α-cristobalite SiO2(101) with 4.9 single silanols per nm², In atom (bonded to 3 I, and to O of the surface) of intact adsorbed InI3, coverage 0.61 per nm² / HSE06 ΔSCF on r2SCAN+rVV10 geometries (remark: its lab check passed, but had no case like this; its calibration, in a metal, may not carry over) / In 3d5/2 binding energy (referenced to the vacuum level of the adsorbate-free surface, calibrated to one measured line) 451.39 eV
fluorinated (111) face of bixbyite-structured In2O3 carrying 3.4 bridging fluorine atoms per square nanometer, surface In atom (bonded to 5 O, and to Cl of the adsorbate; 1.6 Å below the adsorbate-free surface's top heavy atom) beside reacted HCl (split into Cl (on In) and H (on O)), adsorbate coverage of 0.56 per nm² / r2SCAN ΔSCF on r2SCAN+rVV10 geometries (remark: its lab check passed, but had no case like this; its calibration, in a metal, may not carry over; other products may be lower) / In 3d5/2 binding energy (referenced to the vacuum level of the adsorbate-free surface, calibrated to one measured line) 450.72 eV
(110)-oriented GaAs whose outermost Ga atoms each carry one OH and whose outermost As atoms each carry one H, In atom (in C2H6In; bonded to 2 C, and to 2 O of the surface) of the adsorbed product of the step O-H* + InMe3 → O-InMe2* + CH4, adsorbate coverage of 0.74 per nm² / PBEsol ΔSCF on r2SCAN+rVV10 geometries (remark: its lab check passed, but had no case like this; the surface is metastable, as it has a lower form; its calibration, in a metal, may not carry over; the product may have lower forms) / In 3d5/2 binding energy (referenced to the vacuum level of the adsorbate-free surface, calibrated to one measured line) 448.81 eV
amorphous InGaZnO4 with 6.9 OH per nm², surface In atom (bonded to 4 O; 1.2 Å below the adsorbate-free surface's top heavy atom) beside the adsorbed product of the step O-H* + O-ZnEt* → (O)2Zn* + C2H6 (earlier: ZnEt2 binds at O-H and loses Et as C2H6), coverage 0.86 per nm² / HSE06 ΔSCF on r2SCAN+rVV10 geometries (remark: its lab check passed, but had no case like this; one small patch, and a learned potential made the glass; the surface is metastable, as it has a lower form; its calibration, in a metal, may not carry over; the product may have lower forms) / In 3d5/2 binding energy (referenced to the vacuum level of the adsorbate-free surface, calibrated to one measured line) 449.78 eV
bare In0.5Ga0.5As(110), surface In atom (bonded to 3 As, and to F of the adsorbate; 0.5 Å below the adsorbate-free surface's top heavy atom) beside reacted SF6 (split into F3S (with no bond to the surface), F (on In), F (on As) and F (on Ga)), coverage 0.69 per nm² / r2SCAN ΔSCF on r2SCAN+rVV10 geometries (remark: its lab check passed, but had no case like this; the alloy is an ordered stand-in; its calibration, in a metal, may not carry over; other products may be lower) / In 3d5/2 binding energy (referenced to the vacuum level of the adsorbate-free surface, calibrated to one measured line) 449.34 eV
ZnO(10-10) (wurtzite), hydroxylated, with 3.0 terminal OH/nm², 3.0 bridging OH/nm² and 3.0 H2O/nm², In atom (in C2H6In; bonded to 2 C, and to 2 O of the surface) of the adsorbed product of the step O-H* + InMe3 → O-InMe2* + CH4, adsorbate coverage of 0.75 per nm² / r2SCAN ΔSCF on r2SCAN+rVV10 geometries (remark: its lab check passed, but had no case like this; its calibration, in a metal, may not carry over; the product may have lower forms) / In 3d5/2 binding energy (referenced to the vacuum level of the adsorbate-free surface, calibrated to one measured line) 449.40 eV